{"formula": "monoclinic HfO2", "sg": "P21/c", "case": "(Ba_Hf + Ta_Hf) complex, overall spin moment 1 μB when the defect charge is 0, 0 μB when it is -1, metastable arrangement when it is -1", "xc": "HSE06", "remark": "one charge is never the lowest (negative U); such values missed their lab check", "Franck–Condon shift dFC in charge state 0, from the geometry of charge state -1 [eV]": 1.21, "mean number of phonons emitted (Huang–Rhys factor) on relaxing in charge state 0 from the charge -1 geometry": 49, "energy of the effective phonon mode at charge 0, 1D configuration coordinate for the 0/-1 transition [meV]": 20, "Franck–Condon shift dFC in charge state -1, from the geometry of charge state 0 [eV]": 1.63, "mean number of phonons emitted (Huang–Rhys factor) on relaxing in charge state -1 from the charge 0 geometry": 64, "energy of the effective phonon mode at charge -1, 1D configuration coordinate for the 0/-1 transition [meV]": 22}
{"formula": "sapphire (Al2O3)", "case": "Si_Al center, spin-polarized, total moment 0 μB at charge state -1 and 1 μB at charge state -2", "xc": "DD-r²SCAN", "remark": "it has rearranged away from the named sites; from an extrapolated curve; such values missed their lab check", "Franck–Condon shift dFC in charge state -2, from the geometry of charge state -1 [eV]": 2.93, "mean number of phonons emitted (Huang–Rhys factor) on relaxing in charge state -2 from the charge -1 geometry": 66}
{"formula": "wurtzite AlN", "sg": "P63mc", "case": "Tc on Al's site, net spin 2 μB at charge +2 and 1 μB at charge +1", "xc": "HSE06", "remark": "such values missed their lab check", "Franck–Condon shift dFC in charge state +2, from the geometry of charge state +1 [eV]": 0.70, "mean number of phonons emitted (Huang–Rhys factor) on relaxing in charge state +2 from the charge +1 geometry": 14, "energy of the effective phonon mode at charge +2, 1D configuration coordinate for the +2/+1 transition [meV]": 42, "Franck–Condon shift dFC in charge state +1, from the geometry of charge state +2 [eV]": 0.70, "mean number of phonons emitted (Huang–Rhys factor) on relaxing in charge state +1 from the charge +2 geometry": 14, "energy of the effective phonon mode at charge +1, 1D configuration coordinate for the +2/+1 transition [meV]": 42}
{"formula": "alpha-GaN", "case": "(F_i + H_i) complex, spin-polarized, total moment 0 μB at charge state +2 and 1 μB at charge state +1", "xc": "HSE06", "remark": "the same atoms are lower as another defect; it has rearranged away from the named sites; from an extrapolated curve; such values missed their lab check", "Franck–Condon shift dFC in charge state +2, from the geometry of charge state +1 [eV]": 2.73, "Franck–Condon shift dFC in charge state +1, from the geometry of charge state +2 [eV]": 4.18}
{"formula": "β-Si3N4", "sg": "P63/m", "case": "(Mg_Si + H_i) complex, spin-polarized, total moment 1 μB at charge state -2 and 0 μB at charge state -3", "xc": "DD-r²SCAN", "remark": "one charge is never the lowest (negative U); it has rearranged away from the named sites; the pair isn't bound at some charges; such values missed their lab check", "Franck–Condon shift dFC in charge state -2, from the geometry of charge state -3 [eV]": 2.21, "Franck–Condon shift dFC in charge state -3, from the geometry of charge state -2 [eV]": 1.92}
{"formula": "diamond (C)", "case": "(Si_C + V_C) complex, spin-polarized, total moment 1 μB at charge state -1 and 0 μB at charge state -2", "xc": "HSE06", "remark": "such values missed their lab check", "Franck–Condon shift dFC in charge state -1, from the geometry of charge state -2 [eV]": 0.08, "mean number of phonons emitted (Huang–Rhys factor) on relaxing in charge state -1 from the charge -2 geometry": 0.81, "energy of the effective phonon mode at charge -1, 1D configuration coordinate for the -1/-2 transition [meV]": 98, "Franck–Condon shift dFC in charge state -2, from the geometry of charge state -1 [eV]": 0.08, "mean number of phonons emitted (Huang–Rhys factor) on relaxing in charge state -2 from the charge -1 geometry": 0.81, "energy of the effective phonon mode at charge -2, 1D configuration coordinate for the -1/-2 transition [meV]": 101}
{"formula": "c-Si", "case": "S_Si center", "xc": "r²SCAN with HSE06 band edges", "remark": "unreliable, as a larger cell changes the relaxation energy greatly", "lattice reorganization energy λ (e⁻ capture, initial q = +2) [eV]": 0.09}
{"formula": "ZnGaInO4", "sg": "P2/m", "case": "(V_In + H_i) complex, ordered-cation cell, In site, coordination number 6 (O), d_avg = 2.19 Å, M = 2 μB (q = +2), M = 1 μB (q = +1)", "xc": "HSE06", "remark": "the same atoms are lower as another defect; from an extrapolated curve; such values missed their lab check", "Franck–Condon shift dFC in charge state +2, from the geometry of charge state +1 [eV]": 1.44}
{"formula": "wurtzite ZnO", "sg": "P63mc", "case": "Os_Zn center, spin-polarized, total moment 1 μB at charge state +3 and 0 μB at charge state +2", "xc": "HISS", "remark": "such values missed their lab check", "Franck–Condon shift dFC in charge state +3, from the geometry of charge state +2 [eV]": 0.92, "mean number of phonons emitted (Huang–Rhys factor) on relaxing in charge state +3 from the charge +2 geometry": 24, "energy of the effective phonon mode at charge +3, 1D configuration coordinate for the +3/+2 transition [meV]": 33, "Franck–Condon shift dFC in charge state +2, from the geometry of charge state +3 [eV]": 0.98, "mean number of phonons emitted (Huang–Rhys factor) on relaxing in charge state +2 from the charge +3 geometry": 25, "energy of the effective phonon mode at charge +2, 1D configuration coordinate for the +3/+2 transition [meV]": 35}
{"formula": "4H-SiC", "case": "(B_Si + Mg_Si) complex, both on k sites of Si, spin moment 2 μB in charge state -1 and 1 μB in charge state -2", "xc": "HISS", "remark": "the spin is unsure; such values missed their lab check", "Franck–Condon shift dFC in charge state -1, from the geometry of charge state -2 [eV]": 0.42, "mean number of phonons emitted (Huang–Rhys factor) on relaxing in charge state -1 from the charge -2 geometry": 6.0, "energy of the effective phonon mode at charge -1, 1D configuration coordinate for the -1/-2 transition [meV]": 63, "Franck–Condon shift dFC in charge state -2, from the geometry of charge state -1 [eV]": 0.48, "mean number of phonons emitted (Huang–Rhys factor) on relaxing in charge state -2 from the charge -1 geometry": 6.4, "energy of the effective phonon mode at charge -2, 1D configuration coordinate for the -1/-2 transition [meV]": 69}
{"formula": "zinc blende GaP", "sg": "F-43m", "case": "P_Ga center, spin-polarized, total moment 1 μB at charge state +1 and 0 μB at charge state 0", "xc": "r2SCAN", "remark": "such values missed their lab check", "Franck–Condon shift dFC in charge state 0, from the geometry of charge state +1 [eV]": 0.26}
{"formula": "ordered Hf0.5Zr0.5O2", "sg": "Pc", "case": "(Ta_Hf + H_i) complex, spin-polarized, total moment 0 μB at charge state -2 and 1 μB at charge state -3", "xc": "DD-r²SCAN", "remark": "such values missed their lab check", "Franck–Condon shift dFC in charge state -2, from the geometry of charge state -3 [eV]": 0.83, "mean number of phonons emitted (Huang–Rhys factor) on relaxing in charge state -2 from the charge -3 geometry": 21, "energy of the effective phonon mode at charge -2, 1D configuration coordinate for the -2/-3 transition [meV]": 30, "Franck–Condon shift dFC in charge state -3, from the geometry of charge state -2 [eV]": 0.76, "mean number of phonons emitted (Huang–Rhys factor) on relaxing in charge state -3 from the charge -2 geometry": 19, "energy of the effective phonon mode at charge -3, 1D configuration coordinate for the -2/-3 transition [meV]": 30}